First-principles data

[PBEsol] WRu₂Zn (Fm-3m), at 10 GPa (remark: without LO-TO splitting): highest zone-center phonon = 261 cm⁻¹
[HISS] TlCu₃SeS (C2/m): hole mass (harmonic mean over directions) = 0.586 m_e
[PBEsol] ZrV2NbN4 (P4/mmm) (remark: not the ground state): bulk modulus = 280 GPa
[PBEsol] K2NiF4-type Ba₂ZrO₄ (remark: without LO-TO splitting): highest zone-center phonon = 531 cm⁻¹
[PBEsol] Nb₂WZn (P4/mmm): volume = 16.1 Å³ per atom
[TPSS] TiZn (Cmmm): formation energy = -0.22 eV per atom
[BEEF-vdW] SrPt2Au3 (P6/mmm): formation energy = -0.44 eV per atom
[rev-vdW-DF2] FeIr₂Rh (I-4m2), at 4 GPa: volume = 13.4 Å³ per atom
[r2SCAN+SOC] SnGe4C7 (P3m1): formation energy = 0.81 eV per atom
[RS-DDH] PoGa₂S₄ (I4/m), +1.2% equibiaxial strain in (001): calculated band gap = 2.69 eV
[PBEsol] CdIn₂SiO₆ (R3), +2.25% biaxial strain in (0001), no Poisson relaxation: static dielectric constant = 17.5
[PET-OMat-S (machine-learned potential)] Sc₄Ta₄Sn₃Ge (I4mm): volume = 21.0 Å³ per atom
[mBJ] Be₄Te₃S (Pm): hole mass (harmonic mean over directions) = 0.389 m_e
[r²SCAN] Ga₂InAsSb₂ (Imm2): highest zone-centre vibration of the computed cell = 228.9 cm⁻¹
[HSE12s] CdLa₃O (Pm-3m), under uniaxial strain of -1% in the [110] direction: calculated band gap = 0.00 eV
[HSE06] CsCl-type MgSc: volume = 23.3 Å³ per atom